{"formula": "B1 RbCl", "case": "(001) surface plane, 6.5 Å thin film", "xc": "PET-OMat-S+D3(BJ) (machine-learned potential)", "γ_surf [J m⁻²]": 0.19}
{"formula": "ScGa2AlO6", "sg": "R3, rhombohedral", "case": "zirconium substituting for scandium (Zr_{Sc}), 1 of 4 replaced", "xc": "DFT (PBE)", "unit cell dimension a [Å]": 5.127, "length of lattice vector c [Å]": 13.65, "doped-site bond distance d_avg, averaged over the 6 nearest neighbours [Å]": 2.126, "change in average atomic volume [%]": 2.008}
{"formula": "MgZnO2", "sg": "P3m1, trigonal", "case": "(11-20) surface plane, 8.2 Å thin film", "xc": "PET-MAD-S 1.6+D3(BJ) (machine-learned potential)", "γ_surf [J m⁻²]": 1.56}
{"formula": "HfTi3S2O6", "sg": "C2/m, monoclinic", "xc": "WC", "remark": "doubtful: the cell and its end members may not have kept one structure", "excess enthalpy over a mechanical mixture of Cmmm HfTi3O8 and Cmmm HfTi3S8 [meV/atom]": 171.9}
{"formula": "W3Ti5Si6Ge2", "sg": "Pmm2, orthorhombic", "xc": "DFT (LDA)", "remark": "doubtful: it includes the strain energy of another functional's geometry", "E_f [eV/atom]": -0.37}
{"formula": "Sb4SSe2Te3", "case": "Bi substituting for Se (6-fold site) in a sheet, 1 in 4", "xc": "r2SCAN+rVV10", "remark": "doubtful", "work function [eV]": 5.30}
{"formula": "HfWO4", "sg": "Pmn2_1, orthorhombic", "case": "(100) surface plane, 6.1 Å thin film", "xc": "DFT (LDA)", "remark": "doubtful: it includes the strain energy of another functional's geometry", "γ_surf [J m⁻²]": 1.39}
{"formula": "ZnTe", "sg": "F-43m", "case": "(110) surface, 10.6 Å film", "xc": "DFT (LDA)", "mean distance to the closest neighbouring atom [Å]": 2.554, "slab thickness between the outermost nuclei [Å]": 8.830, "minimum distance between any two atoms [Å]": 2.532}